Crystal & Symmetry & Case & Functional & Maximum S²σ/τ at 300 K for abs(S) ≥ 100 μV/K [×10¹⁰ W/(m K² s)] \\
\hline
Mg3HfTi2N6 & C2/m & holes & HSE06 + SOC & 8.1 \\
Li$_{2}$SnSe$_{3}$ & Cc & holes & HSE06 + SOC & 4.7 \\